DFT results

| Formula | Symmetry | Functional | Calculated band gap [eV] |
|---|---|---|---|
| Ti₂TaNi₂Al₅ | P4/mbm | DFT-r2SCAN | 0.00 |
| Ca₃Ga₄Si₂ | C2/m | DFT-r2SCAN | 0.00 |
| Eu₂GeS₄ | P2₁/m | DFT-HSE06 | 1.92 |
| C₂H₂N₈O₃Pb | C2/c | DFT-HSE06 | 4.22 |